Σ9 (110) twist grain boundary in fcc Al | r2SCAN | shortest Al-Al distance 2.57 Å
the Σ3 (55-1)/(117)[1-10] asymmetric tilt grain boundary in CsCl-type RuAl | r2SCAN | shortest Al-Al distance 2.49 Å | shortest Al-Ru distance 2.42 Å | shortest Ru-Ru distance 2.32 Å